Be(OH)F (#33), gap: G0W0, wavelength: 157, thickness: 500 | r2SCAN+rVV10 with independent particles and G0W0's gap, at 157 nm | refractive index n at 157 nm (below the direct band gap): 1.48 | birefringence at 157 nm (if below the direct band gap): 0.036
MgB2O4 (#15), gap: HSE06, wavelength: 157, thickness: 500 | r2SCAN with independent particles and HSE06's gap, at 157 nm | refractive index n at 157 nm (below the direct band gap): 1.85 | birefringence at 157 nm (if below the direct band gap): 0.036
LiPHF5 (#1), gap: HSE06, wavelength: 157, thickness: 500 | r2SCAN with independent particles and HSE06's gap, at 157 nm | refractive index n at 157 nm (below the direct band gap): 1.49 | birefringence at 157 nm (if below the direct band gap): 0.017
HBO2 (#4), gap: G0W0, wavelength: 157, thickness: 500 | r2SCAN+rVV10 with independent particles and G0W0's gap, at 157 nm | refractive index n at 157 nm (below the direct band gap): 1.70 | birefringence at 157 nm (if below the direct band gap): 0.088
Na2(BF4)(BH4) (#1), gap: G0W0, wavelength: 157, thickness: 500 | r2SCAN with independent particles and G0W0's gap, at 157 nm | refractive index n at 157 nm (below the direct band gap): 1.47 | birefringence at 157 nm (if below the direct band gap): 0.028